Simulation summary

1. ordered In0.5Ga0.5Se [C2/c]: r2SCAN CBM effective mass 0.36 m0
2. LaZnCu4 [F-43m]: HSE06 compression modulus 86 GPa
3. Ga3AlAsSb3 [P3m1], -3% strain along [11-20], no Poisson relaxation: LDA DOS near E_F (about ±0.2 eV) 0.035 states/eV per atom, E(ε) − E(0) 8.363 meV per atom, uniaxial stress (tension positive) -3.496 GPa
4. SrCaSc4O8 [F-43m]: r2SCAN+D3(BJ)-ATM mean atomic volume 13.6 Å3/atom
5. AgLa3Y2 [P4/mmm]: PBEsol bulk resistivity × MFP, basal plane 10.94 10⁻¹⁶ Ω m², bulk resistivity × MFP, c direction 32.61 10⁻¹⁶ Ω m², Hill-averaged Poisson ratio 0.315, v_L (polycrystal) 3.097 km/s, transverse acoustic velocity v_T in polycrystalline form 1.609 km/s, Debye temperature from elastic wave velocities 170.8 K
6. Mg2In3GaO8 [R-3m], (11-20)-plane biaxial strain: -1.2%: MACE-MPA-0 (machine-learned potential) E(ε) − E(0) 2.723 meV per atom, average in-plane stress (tensile positive) -2.920 GPa
7. Fe2AlGe [Fm-3m]: PBEsol DOS near E_F (about ±0.2 eV) 0.867 states/eV per atom, mean Fermi velocity ⟨v_F⟩ 3.028 10⁵ m/s, spin polarization near the Fermi level -17.18 %, max. atomic spin moment m_s 0.119 μB
8. Ti10PbSi [C2/m]: r2SCAN mean atomic volume 17.2 Å3/atom
9. AgAl3As2Se2 [P-4m2]: SevenNet-l3i5 (machine-learned potential) min. optical phonon freq. at Γ (imag. as negative) 28.25 1/cm
10. TiNiCo5 [P4/mmm], lattice parameters set to TiNiPt5 values: r2SCAN (remark: doubtful) net magnetic moment μ 1.27 μ_B/atom
11. HgZn4S3Se2 [R3m]: PBEsol C33 131.5 GPa, C44 22.55 GPa, Hill-averaged Poisson ratio 0.324, v_L (polycrystal) 4.321 km/s, transverse acoustic velocity v_T in polycrystalline form 2.204 km/s, Debye temperature from elastic wave velocities 264.3 K
12. HgPb2ICl3 [Cm]: r2SCAN Cl–neighbour distance averaged over the 3 closest atoms 2.942 Å, I–neighbour distance averaged over the 3 closest atoms 3.268 Å
13. Fr2AsCl5 [I4mm]: PET-MAD-S 1.6 (machine-learned potential) mean atomic volume 34.6 Å3/atom
14. NbZrCN [Pmm2]: PBEsol Debye temperature from elastic wave velocities 668.1 K
15. Sr2Ag [Pnnm]: AM05 (remark: without LO-TO splitting) highest Γ-point phonon frequency 145 1/cm
16. TiRhNiAl [F-43m]: MACE-MPA-0 (machine-learned potential) min. optical phonon freq. at Γ (imag. as negative) 139.8 1/cm
17. MgAu2O4 [I4_1/a]: r2SCAN50 calculated E_g 6.17 eV
18. ordered AlP0.6Sb0.4 [R3m]: PET-OMAD-S (machine-learned potential) C44 30.32 GPa, Hill-averaged Poisson ratio 0.293, Vickers hardness (empirical model) 4.846 GPa, v_L (polycrystal) 5.751 km/s, transverse acoustic velocity v_T in polycrystalline form 3.110 km/s, Debye temperature from elastic wave velocities 360.3 K
19. Nb4Au3 [P6/mmm], on the lattice of Nb4Cu3: r2SCAN (remark: doubtful) DOS near E_F (about ±0.2 eV) 0.700 states/eV per atom
20. Cd2Zn3Se3Te2 [R3m], +1% biaxial strain in the (11-20) plane: HSE06 calculated direct band gap 0.812 eV, E(ε) − E(0) 1.611 meV per atom, average in-plane stress (tensile positive) 0.916 GPa
21. ScAgSSe [R3m]: PET-MAD-S 1.6 (machine-learned potential) C44 10.62 GPa, Hill-averaged Poisson ratio 0.355, v_L (polycrystal) 4.360 km/s, transverse acoustic velocity v_T in polycrystalline form 2.068 km/s, Debye temperature from elastic wave velocities 245.7 K
22. Ra2AsI [R-3m], uniaxial strain ε = -1% along [11-20]: r2SCAN E(ε) − E(0) 0.471 meV per atom, uniaxial stress (tension positive) -0.328 GPa
23. Sr2CaIn3Bi6 [C2/m], +1.5% [001]/[010] shear strain: PET-OMat-S (machine-learned potential) (remark: without LO-TO splitting) highest Γ-point phonon frequency 148 1/cm
24. WZ aluminium arsenide, uniaxial strain ε = +2.4% along [0001]: HSE06 calculated direct band gap 2.568 eV; vs experimental value: unstrained AlAs (zincblende, F-43m): smallest direct gap = 2.95 eV (300 K)
25. NbAuAg [Cmme]: HISS mean atomic volume 17.5 Å3/atom
26. GaAlPBi [Pmm2]: PET-OMAD-S (machine-learned potential) (remark: without LO-TO splitting) highest Γ-point phonon frequency 385 1/cm
27. caesium lead bromide (CsPbBr3) [Cmcm], under biaxial strain of +3.6% in the (010) plane, other dimensions fixed: r2SCAN E(ε) − E(0) 13.45 meV per atom, average in-plane stress (tensile positive) 1.410 GPa
28. Ti2SnS6 [P-3m1]: LAK calculated E_g 0.74 eV
29. Hg2Zn3SSe4 [R3m], (11-20)-plane biaxial strain: +3.6%: r2SCAN mean atomic volume 25.7 Å3/atom
30. LiZn2GaS4 [I-42m]: PBEsol Debye temperature from elastic wave velocities 346.6 K
31. EuOH [R-3m], (0001)-plane biaxial strain: -4.5%: r2SCAN max. atomic spin moment m_s 6.036 μB, E(ε) − E(0) 44.77 meV per atom, average in-plane stress (tensile positive) -12.59 GPa
32. In2GaAlP3Sb [Cm], (001)-plane biaxial strain: -2%: PET-OMAD-S (machine-learned potential) (remark: without LO-TO splitting) highest Γ-point phonon frequency 394 1/cm